First-principles data

emplectite BiCuS2; r2SCAN+rVV10; net magnetic moment μ: 0.00 μB/atom
LaPt3 (Pm-3m); GGA-PBE; net magnetic moment μ: 0.00 μB/atom